First-principles data

According to AM05, Ni₅GeSi (P4/mmm) has a density of states within about 0.2 eV of the Fermi level of 0.249 states/eV per atom.

According to AM05, BaZnGa (P6₃/mmc) has an energy of formation of -0.27 eV/atom.